Calculated properties

formula & symmetry & case & theory & remark & result \\
\hline
CaZn2AlSi & I-4m2 & (100) surface, 4.0 Å film & rev-vdW-DF2 & doubtful & near-Fermi-level density of states (DOS, window half-width ≈ 0.2 eV) 0.661 states/eV per atom \\
Ag$_2$CdSiTe$_4$ & I$\bar{4}$2m & - & MACE-MPA-0+D3(BJ) (machine-learned potential) & - & lowest Γ-point phonon frequency excluding acoustic modes (imaginary reported as negative) 28.35 1/cm \\
Y$_4$CN (110) surface & Imma & 10.0 Å film & HSE06 hybrid DFT & - & vacuum work function 2.52 eV \\
W$_2$SeTe$_3$ & - & Mo incorporated on the W sublattice (Mo$_\text{W}$) (next to 2 Se and 4 Te) in a sheet, 1 in 12 & r2SCAN meta-GGA & - & a 3.498 angstrom; b 6.052 angstrom; thickness between the outermost atoms 3.671 angstrom; average nearest-neighbor distance at the 6-coordinate dopant site 2.670 angstrom; ΔA$_{atom}$/A$_{atom}$ 0.044 % \\
silver zinc indium selenide (AgZnInSe$_3$) & Cm & - & sX-LDA & - & calculated direct band gap 0.811 eV \\
silver chloride (AgCl) & - & (001) film, about 8 Å thick & r2SCAN meta-GGA & - & valence band maximum below the vacuum level 5.54 eV \\
stannite Cu2HgSiTe4 & I-42m & Bi substituting for Cu, 1 in 8 & r2SCAN meta-GGA & - & a 6.381 angstrom; c-axis lattice parameter 11.58 angstrom; average nearest-neighbor distance at the 4-coordinate dopant site 3.039 angstrom; volumetric strain based on volume per atom 5.176 % \\
RuAl2 & I4/mmm & Sb substituting for Ru, 1 in 9 & r2SCAN meta-GGA & doubtful & substitution energy 5.89 eV \\
iridium nickel oxide (IrNiO$_4$) & - & (010) film, about 12 Å thick ({110} on the underlying tetragonal axes) & DFT (PBEsol) & - & net spin moment 0.16 μB per atom \\
Au$_3$Ag$_4$ intermetallic & Immm & (010) facet, 10.2 Å film & r2SCAN meta-GGA & - & calculated energy band gap 0.00 eV \\
V3WAl2C2 & P3m1 & - & HSE06 hybrid DFT & - & near-Fermi-level density of states (DOS, window half-width ≈ 0.2 eV) 0.416 states/eV per atom \\
CuAuAg$_3$ intermetallic & C2/c & - & r2SCAN meta-GGA & doubtful: the k-mesh, or the interpolation on it, may be too coarse & near-Fermi-level density of states (DOS, window half-width ≈ 0.4 eV) 0.257 states/eV per atom \\
CoRh2Pd12 & C2/m & - & HSE06 hybrid DFT & doubtful: it includes the strain energy of another functional's geometry & formation energy referenced to the R$\bar{3}$m phases of RhPd$_4$ and CoPd$_4$ -66.25 meV/atom \\
Ti$_3$IrRhIn$_3$ intermetallic & P3 & Ru incorporated on the Rh sublattice (Ru$_\text{Rh}$), 1 in 6 & HSE06 hybrid DFT & - & near-Fermi-level density of states (DOS, window half-width ≈ 0.4 eV) 0.296 states/eV per atom \\
scheelite GdNbO$_4$ (101) surface & - & 9.4 Å film & DFT (PBEsol) & - & electron affinity χ 2.52 eV \\
Cd4Se3Te & Amm2 & Sb substituting for Te, 1 in 4 & HSE06 hybrid DFT & - & substitution energy 2.02 eV \\